- FeBiI (Pmn2_1), uniaxial strain ∥ [001]: -2.25%: PBE density of states within about 0.2 eV of the Fermi energy 0.730 states/eV per atom, spin polarization near the Fermi level -48.13 %, largest atomic spin magnetic moment 1.848 μ_B
- CdMnO2 (R-3m), (0001) biaxial strain, ε∥ = +2.4%, ε⊥ = 0: r²SCAN (remark: doubtful) density of states within about 0.2 eV of the Fermi energy 0.065 states/eV per atom, spin polarization near the Fermi level 87.75 %
- TaRuIrCo (Pmmm), +2.4% uniaxial strain along [010]: PBE density of states within about 0.2 eV of the Fermi energy 0.882 states/eV per atom, average electron speed at the Fermi level 3.756 10⁵ m/s, strain-induced change in total energy 7.030 meV per atom, uniaxial stress σ (positive in tension) 6.584 GPa
- TiW (Cmmm), +3% (010) biaxial strain: PBEsol density of states within about 0.2 eV of the Fermi energy 1.533 states/eV per atom, average electron speed at the Fermi level 3.723 10⁵ m/s